First-principles data

[PBE+D3(BJ)] BiSbSTe₂ (Cm), (100) in-plane biaxial strain of -1.6%: strain energy per atom = 3.642 meV/atom, direction-averaged in-plane stress σip (positive for tension) = -1.239 GPa
[PBE+D3(BJ)] ordered GaSe₀.₂₅S₀.₇₅ (P3m1), uniaxial strain ∥ [11̄00]: +2.4%: strain energy per atom = 3.556 meV/atom, uniaxial stress (tension positive) = 2.227 GPa
[SevenNet-0 (machine-learned potential)] fcc iridium (Fm3̄m), (111) in-plane biaxial strain of +0.75%: strain energy per atom = 1.838 meV/atom, direction-averaged in-plane stress σip (positive for tension) = 2.641 GPa
[PET-MAD-S 1.6 (machine-learned potential)] TiTaVSi₆ (P2), (100) in-plane biaxial strain of -1%: strain energy per atom = 3.459 meV/atom, direction-averaged in-plane stress σip (positive for tension) = -4.204 GPa
[r²SCAN] IrCo₂NiAl₄ (Pmmm), (001)-plane biaxial strain: -2.25%, cell clamped out of plane (remark: doubtful): strain energy per atom = 18.17 meV/atom, direction-averaged in-plane stress σip (positive for tension) = -11.21 GPa
[MACE-MPA-0 (machine-learned potential)] TiTaNbC3 (I4mm), -0.5% uniaxial strain along [110]: strain energy per atom = 0.536 meV/atom, uniaxial stress (tension positive) = -3.163 GPa
[PET-OMat-S (machine-learned potential)] Hf₂Zr₂TiN₅ (Immm), (010) in-plane biaxial strain of -3%: strain energy per atom = 40.21 meV/atom, direction-averaged in-plane stress σip (positive for tension) = -20.34 GPa
[PBEsol] Ag₅CuSn₂ (Pmm2), (100) in-plane biaxial strain of -2%: strain energy per atom = 7.556 meV/atom, direction-averaged in-plane stress σip (positive for tension) = -3.363 GPa
[PBE] Li₄TiO₄ (lithium orthotitanate) (Cmcm), uniaxial strain ∥ [001]: +1%: strain energy per atom = 0.360 meV/atom, uniaxial stress (tension positive) = 1.200 GPa
[MACE-MPA-0 (machine-learned potential)] RbLaSn₂O₆ (P4/mmm), (100)-plane biaxial strain: +1.5%, cell clamped out of plane: strain energy per atom = 6.448 meV/atom, direction-averaged in-plane stress σip (positive for tension) = 4.696 GPa
[PBE] CaMgF₄ (P4/mmm), (100) in-plane biaxial strain of +1%: strain energy per atom = 0.768 meV/atom, direction-averaged in-plane stress σip (positive for tension) = 1.409 GPa
[PBEsol] Cd₂AsBr (P3m1), (0001) in-plane biaxial strain of +0.5%: strain energy per atom = 0.315 meV/atom, direction-averaged in-plane stress σip (positive for tension) = 0.444 GPa
[PBE] TiSnO₄ (Pnc2), uniaxial strain ∥ [010]: -2.4%: strain energy per atom = 3.464 meV/atom, uniaxial stress (tension positive) = -3.771 GPa
[PBE] WO3 (Cmcm), +3.6% uniaxial strain along [001], other dimensions held: strain energy per atom = 22.67 meV/atom, uniaxial stress (tension positive) = 14.21 GPa
[PET-OMat-S (machine-learned potential)] Co3Pd (R-3m), -3% biaxial strain in the (0001) plane, other dimensions held: strain energy per atom = 32.47 meV/atom, direction-averaged in-plane stress σip (positive for tension) = -13.87 GPa
[PET-MAD-S 1.6+D3(BJ) (machine-learned potential)] BiSb₃S₂Te₄ (Cm), uniaxial [100] strain of +1.6%, laterally clamped: strain energy per atom = 0.879 meV/atom, uniaxial stress (tension positive) = 0.556 GPa